Calculated properties

With HSE06, we obtain for the V(Si)–H(i) pair in low quartz (SiO2) (charge -2, spin 1/2, about C1 symmetry, nucleus: O with 1 H at 1.40 Å and 1 Si at 1.55 Å, 2.77 Å from the atom with the most spin) a net p-electron spin within the atom's projector augmented-wave sphere of 0.015 electrons. Calculations on the C(O)–C(O) pair in monoclinic HfO2 (space group P2_1/c, No. 14) (charge +1, spin 1/2, on the O site with 3 Hf at a mean 2.08 Å and the O site with 3 Hf at a mean 2.08 Å, about C1 symmetry, nucleus: O with 4 Hf at 2.15 to 2.26 Å, 2.98 Å from the atom with the most spin) with HSE06 yield a net p-electron spin within the atom's projector augmented-wave sphere of 0.013 electrons.